Simulation summary

ZnMnTeO6 (space group P-31c) by r²SCAN+U → magnetic moment per atom 0.00 μB per atom
ScCuSb (space group P3m1), (10-13) surface plane by r²SCAN → surface energy per unit area 0.96 J/m²